Simulation summary

Q: What does rev-vdW-DF2 give for Ge2Pb3C3Sn2 (P3m1)?
A: The volume per atom is 22.5 Å³/atom.